With ωB97X-D3(BJ), we obtain for gaseous LiH⁻ (doublet, anion of: lithium hydride) (remark: more diffuse functions might bind the anion more) an interatomic distance d(Li-H) of 1.668 Å.